Calculated properties

formula  space group  case  method  remark  principal ²⁷Al hyperfine coupling of smallest magnitude [MHz]  intermediate-magnitude principal component of A(²⁷Al) [MHz]  aluminum-27 A-tensor principal value with the largest magnitude [MHz]
alpha-Al2O3  -  interstitial Rh, charge +1, spin 1, about S6 symmetry, nucleus: Al with 6 O at 1.83 to 2.06 Å, 2.84 Å from the atom with the most spin, mean of 6 alike  HSE06 hybrid DFT  the isotropic part lacks core polarization  -0.25  -2.19  -2.32
AlN  -  Mg–C defect pair (Mg_{Al}–C_{N}), charge -1, spin 1/2, about C3v symmetry, nucleus: Al with 3 N at 1.89 to 1.92 Å and 1 C at 1.91 Å, 1.91 Å from the atom with the most spin, mean of 3 alike  HSE06 hybrid DFT  the isotropic part lacks core polarization  -25.4  -30.6  -31.5
rutile GeO2  P42/mnm  Al on Ge's site next to Al on Ge's site, charge -1, spin 1/2, about Cs symmetry, nucleus: Al with 6 O at 1.84 to 1.97 Å, part of the defect, 1.97 Å from the atom with the most spin  HSE06 hybrid DFT  the isotropic part lacks core polarization  -13.1  -15.9  -16.0
rutile O2Sn  -  Zn–Al defect pair (Zn_{Sn}–Al_{Sn}), charge -2, spin 1/2, about Cs symmetry, nucleus: Al with 6 O at 1.88 to 2.01 Å, part of the defect, 2.01 Å from the atom with the most spin  HSE06 hybrid DFT  the isotropic part lacks core polarization  -14.9  -17.9  -18.2